First-principles data

| crystal | method | remark | log10 of the desorption rate constant in s⁻¹ (200 °C) | log10 of the desorption rate constant in s⁻¹ (300 °C) | log10 of the desorption rate constant in s⁻¹ (400 °C) |
|---|---|---|---|---|---|
| Ni(CO)4 on Al/Ni-terminated NiAl(110) | detailed balance with unit sticking on optB88-vdW//rev-vdW-DF2 | the same calculation in rev-vdW-DF2 missed its lab check on binding energies | 0.1 | 3.0 | 5.1 |